First-principles data

splitting of CH₃C(C)CC(CH)CH₃* into co-products CH₃C(C)CCCH₃* and CH* on the (101̄1) face of ruthenium by r2SCAN+rVV10//rev-vdW-DF2 (remark: the same calculation in rev-vdW-DF2 missed its lab check) => Ea from the adsorbed reactant 0.65 eV
surface reaction CH₂CHC* → CHCHC* + H* on the Al-terminated γ-TiAl(110) surface by RPBE//rev-vdW-DF2 => Ea from the adsorbed reactant 1.01 eV
SiH₃Cl_ad → SiH₃_ad + Cl_ad on PtSi (011) (Si-terminated, axes b < a < c) by rev-vdW-DF2 (remark: this method missed its lab check) => Ea from the adsorbed reactant 0.43 eV, ETS relative to the gas-phase reactant 0.12 eV
the reaction SiH3SiH2* → SiH3* + SiH2* on Ni(111) by r2SCAN+rVV10//rev-vdW-DF2 (remark: the same calculation in rev-vdW-DF2 missed its lab check; the path may rise further; a lower path, on which other bonds change too, may exist; only an estimate, as no saddle converged; further bonds break past the saddle) => Ea from the adsorbed reactant 0.53 eV
AlH₂* → AlH* + H* on Al/Rh-terminated RhAl(110) by RPBE//rev-vdW-DF2 => Ea from the adsorbed reactant 0.05 eV
cyclo[CCCHCHCH]* → cyclo[CCCCHCH]* + H* on Al/Ir-terminated IrAl(110) by optB88-vdW//rev-vdW-DF2 (remark: the same calculation in rev-vdW-DF2 missed its lab check) => Ea from the adsorbed reactant 1.82 eV
Ta(NH₂)Cl₂* → Ta(NH)Cl₂* + H* on the N-terminated ε-TaN(101̄1) surface by r2SCAN+rVV10//rev-vdW-DF2 (remark: the same calculation in rev-vdW-DF2 missed its lab check) => Ea from the adsorbed reactant 1.05 eV
elementary step SiH₃OCH(CH₂N(CH₃)₂)(CH₃)* → SiH₂OCH(CH₂N(CH₃)₂)(CH₃)* + H* on the (111) surface of copper by RPBE//rev-vdW-DF2 (remark: it probably has a faster way to split; DFT didn't follow the whole path; the reactant is unbound in this method, so this means little) => Ea from the adsorbed reactant 0.56 eV
the reaction SiClI3* → SiI3* + Cl* on Co/Si-terminated CoSi(100) by RPBE//rev-vdW-DF2 (remark: an adsorbate has partly split) => Ea from the adsorbed reactant 1.00 eV
the reaction cyclo[CCHCHCHCHCH]* → cyclo[CCCHCHCHCH]* + H* on Al-terminated Al3Ti(110) by RPBE//rev-vdW-DF2 => Ea from the adsorbed reactant 1.17 eV
the reaction RhCl(CO)2* → RhCl(CO)* + CO* on Rh(111) precovered with 9.9 Si per nm², 1.01 nm² cell by RPBE//rev-vdW-DF2 (remark: a pose with a barely broken bond is lower; an adsorbed state may be short-lived; it may split as it lands) => Ea from the adsorbed reactant 0.05 eV
MoOBr₂_ads → MoBr₂_ads + O_ads on silicon-terminated Mo₃Si(110) by rev-vdW-DF2 (remark: this method missed its lab check) => Ea from the adsorbed reactant 0.60 eV
the reaction AlH(N(CH3)2)2* → Al(N(CH3)2)2* + H* on Al/Sc-terminated Al3Sc(111) by r2SCAN+rVV10//rev-vdW-DF2 (remark: the same calculation in rev-vdW-DF2 missed its lab check) => Ea from the adsorbed reactant 0.32 eV, ETS relative to the gas-phase reactant -1.92 eV
surface reaction CH₂OH_ads → CHOH_ads + H_ads on single-crystal Ir(111) by rev-vdW-DF2 (remark: this method missed its lab check) => Ea from the adsorbed reactant 0.43 eV
elementary step SiH₂Br₂* → SiHBr₂* + H* on Si-terminated MoSi₂(101̄1) (hexagonal phase) by r2SCAN+rVV10//rev-vdW-DF2 (remark: the same calculation in rev-vdW-DF2 missed its lab check; the saddle is mainly another motion than the bond's breaking; further bonds break past the saddle) => Ea from the adsorbed reactant 0.24 eV, ETS relative to the gas-phase reactant -0.25 eV
dissociation of adsorbed Al(N(CH₃)₂) into Al* and N(CH₃)₂* on Mo(321) by rev-vdW-DF2 (remark: this method missed its lab check) => Ea from the adsorbed reactant 0.50 eV
the reaction CH3CCHCCH2* → CH2CCHCCH2* + H* on Ni/Si-terminated NiSi(111) by rev-vdW-DF2 (remark: this method missed its lab check) => Ea from the adsorbed reactant 1.06 eV
surface reaction AlH₃Br_ads → AlH₃_ads + Br_ads on single-crystal W(110) by RPBE//rev-vdW-DF2 => Ea from the adsorbed reactant 0.85 eV
reaction CO* → C* + O* on Si-terminated MnP-type RhSi(011) (axes b < a < c) by optB88-vdW//rev-vdW-DF2 (remark: the same calculation in rev-vdW-DF2 missed its lab check; a much lower path may exist) => Ea from the adsorbed reactant 2.41 eV, ETS relative to the gas-phase reactant 1.18 eV
reaction Ni(iPr-dad)2* → Ni(iPr-dad)* + iPr-dad* on Ni-terminated δ-Ni2Si(100) (axes b < a < c), iPr-dad: 1,4-diisopropyl-1,4-diazabutadiene by r2SCAN+rVV10//rev-vdW-DF2 (remark: the same calculation in rev-vdW-DF2 missed its lab check; may include the slab's own magnetism) => Ea from the adsorbed reactant 1.15 eV
reaction MoH2Cp2* → MoH2(cyclo[CCHCHCHCH])(Cp)* + H* on Mo/N-terminated β-Mo2N(001) by rev-vdW-DF2 (remark: this method missed its lab check; it probably has a faster way to split) => Ea from the adsorbed reactant 0.48 eV, ETS relative to the gas-phase reactant -3.41 eV
CHCHC_ads → CCHC_ads + H_ads on aluminum-terminated Al₃Ta(110) by r2SCAN+rVV10//rev-vdW-DF2 (remark: the same calculation in rev-vdW-DF2 missed its lab check; a much lower path may exist) => Ea from the adsorbed reactant 1.38 eV
SiHI_ads → SiI_ads + H_ads on silicon-terminated Mo₅Si₃(110) by r2SCAN+rVV10//rev-vdW-DF2 (remark: the same calculation in rev-vdW-DF2 missed its lab check) => Ea from the adsorbed reactant 0.44 eV
the reaction CoCp(CO)* → Co(CO)* + (Cp)* on Si-terminated CoSi2(111) by r2SCAN+rVV10//rev-vdW-DF2 (remark: the same calculation in rev-vdW-DF2 missed its lab check) => Ea from the adsorbed reactant 0.50 eV